According to RPBE//rev-vdW-DF2, the reaction Al(N(CH3)2)2Cl* → Al(N(CH3)2)2* + Cl* on Al/Cu-terminated θ-CuAl2(101) (remark: this method puts whole depositions too far uphill) has a reaction energy (each species adsorbed separately) of 0.41 eV.
According to r2SCAN, an O atom (bonded to 1 In, 1 Ga and 1 Zn at 1.82 to 2.17 Å) in amorphous mixed oxide of indium, gallium and zinc in the atomic proportions 1:3:6 (defect-free, quenched sample 8) (remark: such values missed their lab check; a learned potential made the glass) has a quadrupole coupling C_Q of ¹⁷O of 5.39 MHz and a field-gradient asymmetry η of 0.72.
According to LAK ΔSCF on r²SCAN geometries, a random atom in amorphous mixed oxide of indium, gallium and zinc in the atomic proportions 5:1:3 (defect-free) (remark: not checked against measurements; a learned potential made the glass) has a core-level In 3d binding-energy shift (relative to its element's mean in the defect-free film, highest of 12 sites) of 0.41 eV, a scatter (1σ) of the core-level In 3d binding-energy shift (over 12 sites) of 0.22 eV, a core-level In 3d binding-energy shift (relative to its element's mean in the defect-free film, mean over the 7 sites where it's bonded to 5 O) of -0.03 eV, a core-level In 3d binding-energy shift (relative to its element's mean in the defect-free film, mean over the 5 sites where it's bonded to 6 O) of -0.09 eV, a core-level O 1s binding-energy shift (relative to its element's mean in the defect-free film, mean over 48 sites) of -0.04 eV and a core-level O 1s binding-energy shift (relative to its element's mean in the defect-free film, lowest of 48 sites) of -0.89 eV.
According to HSE06-D3(BJ)//r²SCAN+rVV10, the reaction Ni* + 2 Cl* + 2 CH3COOH(g) → Ni vacancy + Ni(CH3COO)2(g) + 2 HCl(g) at a top Ni atom (originally bonded to 5 Cl) on NiCl2(10-14) (1.44 nm² cell) (remark: r2SCAN+rVV10 missed its lab check on which materials etch; a structure isn't fully relaxed; another spin state is close in energy) has an overall reaction energy per atom removed of 3.71 eV.
At the RPBE-D3//r²SCAN+rVV10 level, WF6 on hydroxyl-covered α-Al2O3 (1-102) with μ1-OH and bridging OH densities of 4.1 and 4.1 nm⁻², respectively (coverage 0.82 per nm², intact) (remark: not checked against measurements; a bond of the surface opens) shows an adsorption energy (negative if bound) of -1.78 eV.
According to rev-vdW-DF2, subsurface interstitial Cl under the Ti(0001) surface (1.9 Cl atoms/nm², most stable site up to 2.15 Å deep) (remark: magnetic, but relaxed without spin) has a vibrational frequency of Cl in the fixed host (lowest of three modes) of 242 cm⁻¹, a vibrational frequency of Cl in the fixed host (middle of three modes) of 278 cm⁻¹ and a vibrational frequency of Cl in the fixed host (highest of three modes) of 319 cm⁻¹.
According to LAK on r²SCAN geometries, the F-43m phase of ZnSe with Ga-for-Zn substitution at 6.25% of the Zn positions (doping level 1.4×10²¹ cm⁻³) (periodic array of neutral dopants, at the undoped r2SCAN lattice, no spin-orbit coupling) (remark: not checked against measurements; its carriers are neither clearly free nor bound) has a shift of the valence band edge on doping (aligned at the host's cores) of -0.028 eV, a spectral weight kept by the valence band edge of 99 %, a share of the valence band edge on Ga of 0.5 % and a spin splitting of the valence band edge (minority minus majority) of 0.024 eV.
At the HSE06 on r²SCAN+rVV10 geometries level, layered hexagonal (held flat) GaN with Zn on 8.33% of the cation sites and Ti on 8.33% of the cation sites (clamped to the wurtzite phase's (0001) plane at -2% biaxial strain, one quasi-random Ga40Zn4Ti4N48 cell) (remark: this method missed its lab check) shows a calculated band gap (counting any defect levels) of 2.96 eV.
According to r²SCAN+rVV10, one N2 molecule in TiSi2O6 in non-crystalline form (remark: not checked against measurements; a learned potential made the glass) has a barrier to permeation (highest point of the easiest path through the glass, relative to the free gas, median over 5 cells) of 1.03 eV, a barrier to permeation with zero-point energy (highest point of the easiest path through the glass, relative to the free gas, median over 5 cells) of 1.09 eV, a barrier to diffusion (highest point of the easiest path through the glass, relative to the lowest site, median over 5 cells) of 1.35 eV and a barrier to diffusion with zero-point energy (highest point of the easiest path through the glass, relative to the lowest site, median over 5 cells) of 1.37 eV.
At the r2SCAN level, an O atom (neighbours Ga at 1.84 Å (which has 3 O), Ga at 1.84 Å (4 O), Zn at 2.04 Å (5 O); 2.45 Å from the defect) at an O vacancy with one H 2.3 Å away (charge 0; as H on metal; the missing O was bonded to 1 Ga and 2 Zn; the metals nearest to the vacant site are Ga at 1.6 Å, Zn at 2.0 Å, Zn at 2.7 Å, Ga at 3.0 Å and Ga at 3.7 Å) in low-density amorphous structure of InGaZnO4 at 5.53 grams per cubic centimetre (remark: a learned potential made the glass; the structure isn't a minimum in HSE06; it may ionize in a larger cell; this form is never the stable one in HSE06) shows a net s spin on the atom (in its PAW sphere) of 0.004 electrons and a net p spin on the atom (in its PAW sphere) of 0.043 electrons.
According to DD-r²SCAN, a substitutional As impurity at the Zr site in monoclinic zirconium oxide (P21/c) (net spin 0 μB at charge +1 and 1 μB at charge 0) (remark: one charge is never the lowest (negative U); one vibration describes it poorly; the carrier changes its orbital on the way; from an extrapolated curve; such barriers missed their lab check, and real ones can be far lower) has a classical capture barrier from the configuration-coordinate curves (electron capture at charge +1) of 0.06 eV.
According to r²SCAN+rVV10, the reaction 1/2 H2(g) → H(surface) on restructured bare (010) surface of β-Ga2O3 following adsorption of 20.4 hydrogen atoms per square nanometer (1.37 nm² cell) (remark: not checked against measurements; a rebuilt layer, which a real surface needn't reach) has a mean reaction energy (from 14.6 per nm² up to this coverage) of 0.18 eV.